DFT results

Task: estimate the GFN1-xTB (tight binding) result for SnSi2Ge3 [Imm2].
Answer: Hill shear modulus 33.68 GPa and E_Hill 87.86 GPa

Task: estimate the PET-MAD-S 1.6 (machine-learned potential) result for Ge4Sb2BrI [Cm].
Answer: Hill shear modulus 17.05 GPa and E_Hill 43.34 GPa